Calculated properties

Q: What does optPBE-vdW give for the (100) facet of Zr₂Ge [I4/mmm, tetragonal] (thickness t = 3.9 Å) (remark: doubtful: it includes the strain energy of another functional's geometry)?
A: The specific surface energy is 1.79 J/m².